InGaZnO₄ (amorphous, low density, 5.53 g/cm³), Zn atom (bonded to 4 O; to 5 O without the defect; 3.96 Å from the defect) at an O vacancy (charge 0; the missing O was bonded to 2 In and 2 Ga; nearest metals Ga at 1.7 Å, In at 1.8 Å, In at 2.4 Å, Ga at 2.5 Å and In at 3.3 Å) by LAK on r2SCAN geometries (remark: such values missed their lab check; a learned potential made the glass) -> ⁶⁷Zn quadrupolar coupling constant C_Q 29.9 MHz